In3Ga5N8 (Pm), neutral In vacancy (site 1 of 3), 32-atom cell | DFT-PBEsol (remark: doubtful: the moment doesn't fit the electron count, so bands are partly filled on this k-mesh) | net μ_spin per cell 2.892 Bohr magnetons | largest local spin magnetic moment μ_spin 0.547 Bohr magnetons
Al4P3As (Pmm2), neutral As-on-P antisite (site 1 of 2), 32-atom cell, from the pure elements | DFT-PBEsol | formation enthalpy 0.30 eV
SrYO (P-1) | DFT-HSE06 | density of states N(E) averaged over approximately E_F ± 0.4 eV 0.559 states/eV per atom
GeS2 (I-42d, no. 122) | DFT-r2SCAN | calculated max. energy gap near E_F 2.956 eV | calculated HOMO-LUMO gap 2.956 eV; vs expt.: GeS2 (phase not stated): band gap 3.4 eV
TiTaWAl (P4mm, no. 99), (110) surface, 9.2-Å-thick slab | DFT (LDA) (remark: doubtful: it includes the strain energy of another functional's geometry) | E_surf 2.55 J/m^2
LaNiAl (P2_1/c, no. 14), point defect Ga_Al, 1 of 8 replaced | DFT-PBEsol | ΔE_sub -0.26 eV
La2PtNi3As4 (C222, no. 21), point defect Ag_Ni (5-fold site), 1 of 9 replaced | DFT-PBEsol | density of states N(E) averaged over approximately E_F ± 0.4 eV 0.459 states/eV per atom
orthorhombic NiGe (Pnma, no. 62) | PBEsol+DMFT | largest screened d-shell local moment in the paramagnetic phase 0.022 Bohr magnetons | highest instantaneous on-site magnetic moment of the d electrons 0.985 Bohr magnetons | quasiparticle mass renormalization 1.157
Mn2Ge, (10-10) film, about 14 Å thick, with Fe for the outermost Mn | DFT-PBEsol | work function φ 4.76 eV
Mo2VO6 (P42/mnm), (001) surface, 8.3 Å film | DFT-r2SCAN (remark: doubtful: the cell's symmetry or starting geometry may have kept it from a lower structure) | net magnetic moment μ 0.11 μB/atom
Zr2CoNiSb2 (I-42d, no. 122), (110) surface, 6.4-Å-thick slab | DFT-r2SCAN | density of states N(E) averaged over approximately E_F ± 0.2 eV 0.487 states/eV per atom
La5NO2SeS3 (Cm, no. 8) | SevenNet-0 (machine-learned potential) | average volume per atom 22.7 Å3/atom
FeW3 (Fm-3m, no. 225), (110) surface, 6.5-Å-thick slab | EAM (force field) | E_surf 2.47 J/m^2
MgY2S3 (I4/mmm, no. 139) | r2SCAN+SOC (remark: doubtful: it includes the strain energy of another functional's geometry) | formation energy per atom -2.05 eV atom⁻¹
Pt6Ni5Si (Cmmm) | DFT (LDA) | net magnetic moment μ 0.30 μB/atom
Fe3Ge (Pm-3m, no. 221) | LDA (VWN) | calculated E_g 0.00 eV
V2CrS6 (C2/m, no. 12), two-dimensional crystal, 2L | rVV10 | net magnetic moment μ 0.22 μB/atom
HfPt2Se3Te3 (Cm, no. 8), two-dimensional crystal, 2L | EV93 | ionisation energy 4.25 eV
InAl5Te3Se3 (Cm, no. 8) | PET-OMAD-S+D3(BJ) (machine-learned potential) | average volume per atom 26.3 Å3/atom
CaLa2CrO6 (R-3, no. 148), substitutional vanadium on the chromium site, 1 of 4 replaced | DFT-r2SCAN | electron spin polarization in an energy window around E_F 97.25 % | net μ_spin per cell 7 Bohr magnetons | largest local spin magnetic moment μ_spin 2.031 Bohr magnetons
Mg3Pt12Bi (P4/mmm, no. 123), point defect Zn_Pt (site 3 of 5), 1 of 24 replaced | DFT-PBEsol | density of states N(E) averaged over approximately E_F ± 0.4 eV 0.586 states/eV per atom
Sr2Pd, (001) surface slab, t ≈ 10 Å, outermost Sr atoms replaced with Ca | PBEsol+SOC | density of states N(E) averaged over approximately E_F ± 0.2 eV 0.657 states/eV per atom
Ba2Zr6O13 (C2/m, no. 12), neutral point defect Ba_Zr (site 2 of 3), cell size N_atoms = 42 | DFT-HSE06 | density of states N(E) averaged over approximately E_F ± 0.4 eV 0.031 states/eV per atom
MoVS3Se (Pm), sheet, 1 layer | HSE06+D3(BJ) | calculated E_g 0.00 eV
NbIr8 (I4/mmm, no. 139), (110) surface, 11.6-Å-thick slab | DFT (LDA) | work function φ 5.61 eV
Ag3BrI2 (Imm2), (010) surface, 20.2 Å film | MVS | calculated E_g 2.48 eV
alpha-SrSiO3 (C2/c), In substituting for Sr (site 2 of 2), 1 in 6 | r2SCAN+D3(BJ)-ATM | calculated HOMO-LUMO gap 0.908 eV
RhNiAl2 (P4/mmm, no. 123), neutral point defect Al_Ni (next to 8 Al, 1 Ni and 5 Rh), cell size N_atoms = 24 | DFT-r2SCAN (remark: doubtful: the average over energy may be far from the value at the Fermi level itself, and can even change the other way) | density of states N(E) averaged over approximately E_F ± 0.4 eV 0.450 states/eV per atom
Ga2Al5BAs8 (Fmm2, no. 42), neutral point defect v_As (site 2 of 4), cell size N_atoms = 32 | r2SCAN+rVV10 (remark: doubtful) | net μ_spin per cell 1 Bohr magnetons
Ti6MnIn2 (P-62m, no. 189), point defect Zn_In, 1 of 6 replaced | DFT-r2SCAN | cell length a 7.630 Å | c 3.113 Å | average bond length at the dopant site (11 nearest neighbors) 2.897 Å | relative change in volume per atom -1.604 %
FeCu2Al4 (R-3m), (11-20) surface, 10.2 Å film | DFT-PBEsol | calculated E_g 0.00 eV
SrMg11Pt (C2/m, no. 12), point defect Ba_Sr, 1 of 4 replaced | DFT-PBEsol | density of states N(E) averaged over approximately E_F ± 0.4 eV 0.501 states/eV per atom